DFT results

[PBEsol on HSE06 geometries] zinc(II) oxide, S-on-O substitution next to a N-on-O substitution (S_O–N_O), charge +2, spin 1/2, about C1 symmetry, nucleus: Zn with 3 O at 1.91 to 1.95 Å and 1 S at 2.38 Å, 3.3 Å from the atom with the most spin (remark: the isotropic part lacks core polarization): ⁶⁷Zn Fermi contact parameter a = -4.19 MHz, ⁶⁷Zn dipolar hyperfine coupling T (A∥ = a_iso + 2T) = 3.05 MHz